Simulation summary

Formula & Method & Adatom–Ir bond length (shortest) at the most stable site [Å] & Δz from the clean surface's topmost atom, at the most stable binding site [Å] & net Bader charge at the lowest-energy adsorption site [e] & Magnitude of the adatom's Hirshfeld magnetic moment (spin only) at the lowest-energy site [Bohr magnetons] & ΔE_hcp-fcc [eV] \\
\hline
single tungsten atom on the (111) face of iridium & r2SCAN+rVV10 & 2.34 & 1.74 & 0.86 & 0.00 & -0.212 \\